Computed values

| compound | space group | system | theory | remark | result |
|---|---|---|---|---|---|
| Sb₃AlPAs₃ | #6 | - | GGA-PBE | - | lowest optical-branch frequency at the BZ center (negative for an imaginary mode) 44.77 cm^-1 |
| W₅Ge₃Si₇ | #42 | - | MACE-MPA-0 (machine-learned potential) | - | lowest optical-branch frequency at the BZ center (negative for an imaginary mode) 91.10 cm^-1 |
| CaI₂ | - | freestanding sheet | r2SCAN+D3(BJ) | - | mean 2D Young's modulus 19.67 N/m |
| GeSiO₄ | #20 | (010) in-plane biaxial strain of +1% | LDA | - | V/N 13.4 Å3/atom |
| AuTlGe | #186 | - | r²SCAN | doubtful: it includes the strain energy of another functional's geometry | formation enthalpy 0.17 eV per atom |
| ZnTiRh2 | Fm-3m | - | WC | doubtful | electronic DOS in a window of about ±0.2 eV centered on the Fermi energy 0.151 states/eV per atom |
| Al₃Ga₃P₂As₄ | #8 | - | GFN1-xTB (tight binding) | - | G_Hill 32.29 GPa; Young's modulus (Voigt–Reuss–Hill average) 82.87 GPa; polycrystalline Poisson's ratio ν (Hill average) 0.283; Vickers hardness H_V from an empirical formula 4.875 GPa; longitudinal sound velocity v_l (polycrystalline) 5.151 km s⁻¹; polycrystalline shear wave velocity 2.832 km s⁻¹ |
| Sr₂SnZrO₆ | #25 | - | GGA-PBEsol | - | calculated VBM–CBM gap 2.63 eV |
| NbWTe₄ | - | freestanding sheet, -1.5% equibiaxial in-plane strain | PET-OMAD-S (machine-learned potential) | without LO-TO splitting | ω_max(Γ) 268 cm^-1 |
| Al₆P₅As | #115 | under an applied pressure of 1 GPa | GGA-PBE | - | V/N 21.1 Å3/atom |
| MoS₂ | - | freestanding sheet | r2SCAN+rVV10+SOC | without LO-TO splitting | ω_max(Γ) 473 cm^-1 |
| PtNiAl₂ | #31 | (100) in-plane biaxial strain of -2% | GGA-PBEsol | - | maximum distance from Pt to its first-shell neighbors 2.712 Å; perpendicular strain ε_⊥ along the (100) normal 1.685 % |